Calculated properties

1. unsupported (100) nanosheet comprising 2 cationic layers of antipolar Pbca-ZrO2, hkl relative to a 10.1 Å × 5.3 Å × 5.1 Å cell, unpassivated: r2SCAN+rVV10 (remark: not checked against measurements; the k-mesh can miss a band edge) electron affinity (from the bulk band edge, mean of both faces) 2.93 eV
2. freestanding (111)-oriented cubic Fm-3m HfO2 thin film with a thickness of 5 cation layers, symmetry-restricted, without adsorbates: r2SCAN+rVV10 (remark: not checked against measurements; keeps its phase only while its symmetry is held; the k-mesh can miss a band edge) electron affinity (from the bulk band edge, mean of both faces) 2.90 eV
3. m-Hf0.5Zr0.5O2 (-101) slab in vacuum (P21/c, 8 cation layers), Hf and Zr ordered on alternate planes, bare slab biaxially strained by +1.5%: HSE06 on r2SCAN+rVV10 geometries (remark: not checked against measurements; the k-mesh can miss a band edge) electron affinity (from the bulk band edge, mean of both faces) 1.83 eV